r2SCAN+rVV10 predicts that the etch step (*O)2SiF(OH) + HF(g) + HF(g) → (*O)SiF2(OH) + *OH + HF(g) (HF breaking the Si-O back bond, with a second HF as the proton's relay) on SiO$_2$(0001) (α-quartz) with a surface hydroxyl density of 9.7 nm⁻² in the form of geminal silanols (1.44 nm² cell) has a bond length of the newly formed Si–F bond in the product state of 1.58 Å and a bond length of the newly formed O–H bond in the product state of 0.96 Å.